First-principles data

SevenNet-l3i5 (machine-learned potential) run on TiPtSi2 (Pmn21), (010) surface, 11.3 Å film finished: surface energy = 1.39 J/m²
DFT (PBE) run on SnHfGe₂ (R3m), (11-20) slab, 13.0 Å film (remark: doubtful: the cells may differ in a second way, such as a distortion that only some of them made, so their differences needn't come from the stated change) finished: calculated energy band gap = 0.00 eV
SevenNet-0 (machine-learned potential) run on TaMoN₂ (P-3m1) finished: softest optical mode frequency at q = 0 (negative if unstable) = 80.75 1/cm
DFT (PBEsol) run on Laves phase KBi₂, neutral interstitial Bi (Biᵢ), 24-atom cell (remark: doubtful: the k-mesh, or the interpolation on it, may be too coarse) finished: DOS within ~0.4 eV of EF = 0.395 states/eV per atom
PET-OMat-S+D3(BJ) (machine-learned potential) run on ordered In₀.₂₅Ga₀.₇₅Se (P3m1), neutral missing In atom (V_In), under -1% of biaxial strain in the (0001) plane, 32-atom cell, from the pure elements finished: defect formation energy = 2.85 eV
DFT (PBE) run on ordered Sc₀.₅In₀.₅N (C2/m), (010) slab, 6.5 Å film finished: ionization potential = 4.35 eV
DFT (r2SCAN) run on Mg₄SnSiO₈ (F-43m), Cd-on-Mg substitution (Cd_Mg), 1 in 8 finished: calculated max. energy gap near EF = 2.825 eV, calculated ε(lowest unoccupied) − ε(highest occupied) = 2.825 eV
PBE+D3(BJ) run on HfZrP₂Cl₂ (Pm), two-dimensional (2D) nanosheet, 2 layers (remark: doubtful) finished: ionization potential = 6.57 eV
DFT (PBEsol) run on Al₂MnCu (P4/mmm), (110) slab, 6.0 Å film finished: work function = 4.65 eV
DFT (PBE) run on CSi3 (P3m1) finished: volume per atom = 14.9 Å^3/atom
DFT (PBE) run on RhCo₂ (P-3m1), (10-10) slab, 6.8 Å film finished: surface energy = 2.23 J/m²
DFT (PBE) run on thortveitite-type Lu₂Si₂O₇, (110) slab, 5.3 Å film finished: electron affinity χ = 2.81 eV